HfIrSn (P-62m) by DFT (r2SCAN) => unit-cell edge length a 7.293 angstrom, lattice parameter c 3.699 angstrom, crystallographic density Dx 14.31 g/cm³, average distance from each atom to its closest neighbor 2.753 angstrom, min. NN distance for Ir 2.688 angstrom
Nb6V7 (R-3m) by MS-B86bl => mean density of states in a window of roughly ±0.4 eV centred on EF 1.064 states/eV per atom
IrCu12Ga3 (P4/mmm) by SevenNet-0 (machine-learned potential) => frequency of the lowest Γ-point optical mode (negative values denote imaginary frequencies) 36.16 cm^-1
Ca2Sn3O8 (C2/m) by DFT-PBEsol => formation energy per atom -2.24 eV/atom
LiVPO (Pmma) by DFT-PBEsol => V/N 13.1 Å^3/atom
Y3SnN (Pm-3m) by hybrid DFT (HSE06) => computed electronic band gap 0.00 eV
HfRhIn5 (P4/mmm) by PBEsol+DMFT => largest long-lived d-shell local moment in the paramagnetic state 0.026 μB, largest unscreened (instantaneous) d-shell local moment 1.115 μB, effective mass enhancement 1.019
TiPt2Al5 (I4/mmm) by DFT (r2SCAN) => V/N 15.1 Å^3/atom
Sr2TeCl2 (R-3m) by HSE06+D3 => computed minimum direct energy gap 3.901 eV, Voigt–Reuss–Hill shear modulus 8.71 GPa, modulus of elasticity (Hill average) 22.35 GPa, C11 49.87 GPa, C12 14.14 GPa, C13 8.01 GPa
C6H2F4O2 (P21/c), at 1.5 GPa by HSE06+D3 => computed electronic band gap 4.32 eV
tetragonal CsO2, -1.2% biaxial strain in the (001) plane by LAK (remark: doubtful: the average over energy may be far from the value at the Fermi level itself, and can even change the other way) => mean density of states in a window of roughly ±0.2 eV centred on EF 2.264 states/eV per atom
Mo3Ti2Se7Te3 (P3m1) by hybrid DFT (HSE06) => computed electronic band gap 0.00 eV
CaAgSb (Pnma), +1% biaxial strain in the (001) plane by ωB97X => computed minimum direct energy gap 4.734 eV, median optical transition energy 7.450 eV
CrPt3 (P63/mmc) by DFT (r2SCAN) (remark: doubtful) => formation energy per atom -0.25 eV/atom
BaRhWO6 (P312) by TPSS => magnetization M 0.11 Bohr magnetons per atom
Cs2CaCd2Te4 (C2/m) by PET-OMat-S (machine-learned potential) (remark: without LO-TO splitting) => highest phonon wavenumber at q = 0 (without LO–TO splitting) 179 cm^-1
Sc3IrZn2 (I4/mmm), -1% biaxial strain in the (001) plane by DFT (r2SCAN) => V/N 17.6 Å^3/atom
CsPo (Pbam), +1% biaxial strain in the (001) plane by DD-r2SCANH => computed electronic band gap 1.64 eV
Mg3HfTi2Ag6 (Cmmm), +1% uniaxial strain along [100] by DFT (r2SCAN) => magnetization M 0.26 Bohr magnetons per atom
LaCo (P63/mmc), +0.5% biaxial strain in the (0001) plane by HLE17 => mean density of states in a window of roughly ±0.2 eV centred on EF 0.809 states/eV per atom, mean Fermi velocity ⟨vF⟩ 2.257 10⁵ m/s, spin polarization near the Fermi level -39.90 %, largest single-site spin moment (m_max) 1.220 μB
NbCo2Al3 (P4/mmm) by hybrid DFT (HSE06) (remark: doubtful: it includes the strain energy of another functional's geometry) => formation energy per atom -0.44 eV/atom
BeMn2Se2Te (P3m1) by DFT-PBEsol (remark: not the ground state) => bulk elastic modulus 52 GPa
KTaO3 (Pm-3m), -0.5% biaxial strain in the (110) plane by DFT (r2SCAN) => average electron effective mass 0.41 m_e [lab value: unstrained KTaO3 (perovskite, Pm-3m): electron mass = 0.69 m_e]
K2SiBr6 (I4/m) by hybrid DFT (HSE06) => average electron effective mass 0.50 m_e